Calculated properties

* Ba2Sr2Au (P4/mmm): DFT (r2SCAN) real relative permittivity (n² − k²) at 633 nm -7.5, imaginary dielectric function ε_2(633 nm) 9.5
* ZnAu₄Ag (C2/m): DFT (r2SCAN) real relative permittivity (n² − k²) at 633 nm -16, imaginary dielectric function ε_2(633 nm) 3.9
* SnZn₄Pd₃La₂ (P-4m2): DFT (r2SCAN) real relative permittivity (n² − k²) at 633 nm -6.5, imaginary dielectric function ε_2(633 nm) 16
* AlPd₅Se (P4/mmm): DFT (r2SCAN) real relative permittivity (n² − k²) at 633 nm -11, imaginary dielectric function ε_2(633 nm) 22
* Sn₁₂Cu₄Sr (Im-3): DFT (r2SCAN) real relative permittivity (n² − k²) at 633 nm -23, imaginary dielectric function ε_2(633 nm) 27
* Cu₂Ni₅Sb (I4/mmm): DFT (r2SCAN) real relative permittivity (n² − k²) at 633 nm -10, imaginary dielectric function ε_2(633 nm) 20
* Ru₅Hf₂MgB₂ (P4/mbm): DFT (r2SCAN) real relative permittivity (n² − k²) at 633 nm 4.5, imaginary dielectric function ε_2(633 nm) 15
* Nb2RhAu (P4/mmm): DFT (r2SCAN) real relative permittivity (n² − k²) at 633 nm -13, imaginary dielectric function ε_2(633 nm) 28
* Cu2CdMnS4 (I-42m): DFT (r2SCAN) real relative permittivity (n² − k²) at 633 nm 2.6, imaginary dielectric function ε_2(633 nm) 0.85
* Sn₃CaBa (Cmcm): DFT (r2SCAN) real relative permittivity (n² − k²) at 633 nm -0.01, imaginary dielectric function ε_2(633 nm) 14
* Ga₄ZnCu₃Sr₂ (P-4m2): DFT (r2SCAN) real relative permittivity (n² − k²) at 633 nm -14, imaginary dielectric function ε_2(633 nm) 13
* Rh₂ZrY₂ (Immm): DFT (r2SCAN) real relative permittivity (n² − k²) at 633 nm -2.3, imaginary dielectric function ε_2(633 nm) 21
* Zn₂Ag₃ (Fdd2): DFT (r2SCAN) real relative permittivity (n² − k²) at 633 nm -16, imaginary dielectric function ε_2(633 nm) 21
* SnAu₆Mg (P4/mmm): DFT (r2SCAN) real relative permittivity (n² − k²) at 633 nm -18, imaginary dielectric function ε_2(633 nm) 15
* Pt₂Te₃ (R-3c): r²SCAN+rVV10 real relative permittivity (n² − k²) at 633 nm 0.56, imaginary dielectric function ε_2(633 nm) 16
* SnAg₃Sb (P2₁/m): DFT (r2SCAN) real relative permittivity (n² − k²) at 633 nm -18, imaginary dielectric function ε_2(633 nm) 19
* InNi₂Sc₄Si₄ (C2/m): DFT (r2SCAN) real relative permittivity (n² − k²) at 633 nm 2.5, imaginary dielectric function ε_2(633 nm) 21
* AlNi₇As₂Te₂ (I4/mmm): DFT (r2SCAN) real relative permittivity (n² − k²) at 633 nm -11, imaginary dielectric function ε_2(633 nm) 18
* Zn₂IrCa (Cmcm): DFT (r2SCAN) real relative permittivity (n² − k²) at 633 nm -9.3, imaginary dielectric function ε_2(633 nm) 26
* NiZr₂P₂ (P6₃/mmc): DFT (r2SCAN) real relative permittivity (n² − k²) at 633 nm 6.8, imaginary dielectric function ε_2(633 nm) 22
* Zr3Pd3Al2 (P63/mcm): DFT (r2SCAN) real relative permittivity (n² − k²) at 633 nm 2.7, imaginary dielectric function ε_2(633 nm) 27
* AlMg (Cmcm): DFT (r2SCAN) real relative permittivity (n² − k²) at 633 nm -35, imaginary dielectric function ε_2(633 nm) 23
* CuLaCaSi₃ (Fmmm): DFT (r2SCAN) real relative permittivity (n² − k²) at 633 nm 9.7, imaginary dielectric function ε_2(633 nm) 14
* ordered Mo₂In₀.₅Al₀.₅C (P-6m2): DFT (r2SCAN) real relative permittivity (n² − k²) at 633 nm 0.05, imaginary dielectric function ε_2(633 nm) 11